DFT results

| Crystal | Method | Calculated excess of the least direct gap over the band gap by G0W0 with spin-orbit coupling [eV] |
|---|---|---|
| zircon-type HfSiO₄ | G0W0 from r2SCAN (with r2SCAN's spin-orbit coupling added) | 0.38 |